Calculated properties

Task: estimate the PBE+D3 result for S3Sb2 (Pnma, orthorhombic).
Answer: formation energy per atom -0.31 eV atom⁻¹
Measurements on S3Sb2 (Pnma) find a formation enthalpy of -36 kcal/mol (298 K).

Q: What does SevenNet-l3i5 (machine-learned potential) give for Ni2InBi (Pmn21)?
A: The formation energy per atom is -0.02 eV atom⁻¹.

Q: What does DFT-PBEsol give for Ag6AsPS6 (R3, rhombohedral)?
A: The formation energy per atom is -0.10 eV atom⁻¹.

Q: What does PBE+D3(BJ) give for a sheet of 2H-S2Ta (1 ML)?
A: The formation energy per atom is -1.08 eV atom⁻¹.

Task: estimate the WC result for BaO6SrTiZr (F-43m, cubic).
Answer: formation energy per atom -3.29 eV atom⁻¹

Q: What does PET-OMat-S (machine-learned potential) give for the titanium niobium tantalum carbide Ti2NbTa2C5 (C2/m, monoclinic)?
A: The formation energy per atom is -0.76 eV atom⁻¹.

Task: estimate the DFT-PBEsol result for AuCuAl2 intermetallic (P21/m, monoclinic).
Answer: formation energy per atom -0.27 eV atom⁻¹

Q: What does PET-OMAD-S (machine-learned potential) give for the tantalum niobium carbide TaNbC2 (C2/m, monoclinic)?
A: The formation energy per atom is -0.66 eV atom⁻¹.

Task: estimate the DFT-PBEsol result for Fe2Co2PtNi7 intermetallic (Pmm2, orthorhombic).
Answer: formation energy per atom -0.06 eV atom⁻¹

Task: estimate the DFT (r2SCAN) result for the magnesium tin bromide MgSn2Br6 (P-31m, trigonal).
Answer: formation energy per atom -1.16 eV atom⁻¹

Q: What does DFT-PBEsol give for InGaNSb (R3m)?
A: The formation energy per atom is 0.10 eV atom⁻¹.

Task: estimate the PBE+D3(BJ) result for a sheet of AgF6Si (P-1, triclinic) (1 ML).
Answer: formation energy per atom -2.25 eV atom⁻¹

Task: estimate the DFT-PBEsol result for SiGeN2O (P21) (remark: doubtful: it includes the strain energy of another functional's geometry).
Answer: formation energy per atom -1.17 eV atom⁻¹

Task: estimate the DFT-PBEsol result for NaCl-type CaS.
Answer: formation energy per atom -2.23 eV atom⁻¹
Experimentally, it has a formation enthalpy of -482 kJ/mol (cubic).

Task: estimate the DFT-PBEsol result for the magnesium cadmium mercury sulfide Mg2Cd2HgS5 (R3m, rhombohedral).
Answer: formation energy per atom -0.84 eV atom⁻¹

Task: estimate the MACE-MPA-0 (machine-learned potential) result for PbRe2O6 (R-3m).
Answer: formation energy per atom -1.64 eV atom⁻¹